DFT results

non-polar orthorhombic (Pbcn) HfO2 with Ba on 3.12% of the cation sites and Nb on 6.25% of the cation sites, stress-free, one quasi-random Hf29Nb2BaO64 cell by r2SCAN+rVV10 -> average Bader charge per Nb atom 2.89 e, average Bader charge per Hf atom 2.73 e, average Bader charge per Ba atom 1.56 e, average Bader charge per O atom -1.35 e